First-principles data

Q: What does r²SCAN+U give for orthorhombic Cu2PdO3 in Cccm?
A: The lead of parallel spins over the best other order is -34 meV per magnetic atom.

Q: What does r²SCAN give for antiperovskite Mn3HgN in Pm-3m?
A: The lead of parallel spins over the best other order is -29 meV per magnetic atom.

Task: estimate the r²SCAN+U result for monoclinic Ag2CuO4 in P21/c.
Answer: lead of parallel spins over the best other order -22 meV per magnetic atom

Task: estimate the r²SCAN result for orthorhombic Li2Ba3Fe4As6 in Fmmm.
Answer: lead of parallel spins over the best other order -342 meV per magnetic atom

Q: What does r²SCAN give for tetragonal WFe2B2 in P4/mbm?
A: The lead of parallel spins over the best other order is -47 meV per magnetic atom.

Task: estimate the r²SCAN+U+rVV10 result for CuBeF4 in P21/c (remark: the magnetic order is undecided).
Answer: lead of parallel spins over the best other order 0.0 meV per magnetic atom

Task: estimate the r²SCAN+U result for W4SiO12 in C2/c.
Answer: lead of parallel spins over the best other order -20 meV per magnetic atom

Task: estimate the r²SCAN+U result for trigonal GaCrF6 in P312 (remark: the magnetic order is undecided).
Answer: lead of parallel spins over the best other order 0.0 meV per magnetic atom

Q: What does r²SCAN+U give for Ti5V2O13 in P-1?
A: The lead of parallel spins over the best other order is -23 meV per magnetic atom.

Task: estimate the r²SCAN+rVV10 result for tetragonal La3RuN5 in P4/ncc.
Answer: lead of parallel spins over the best other order -70 meV per magnetic atom

Task: estimate the r²SCAN+U result for MnV5O12 in P1.
Answer: lead of parallel spins over the best other order 7 meV per magnetic atom

Q: What does r²SCAN give for orthorhombic MgMnV(BO3)2 in Pnn2?
A: The lead of parallel spins over the best other order is -67 meV per magnetic atom.

Task: estimate the r²SCAN+U result for tetragonal Rb2CuOsO6 in I4/mmm.
Answer: lead of parallel spins over the best other order -40 meV per magnetic atom

Q: What does r²SCAN+U give for triclinic Bi8Fe5Cr3O24 in P1?
A: The lead of parallel spins over the best other order is -104 meV per magnetic atom.

Q: What does r²SCAN+U give for tetragonal Cu2ZnNiO4 in P4122?
A: The lead of parallel spins over the best other order is -79 meV per magnetic atom.

Q: What does r²SCAN+U give for triclinic Cr2Ti2O7 in P-1?
A: The lead of parallel spins over the best other order is -14 meV per magnetic atom.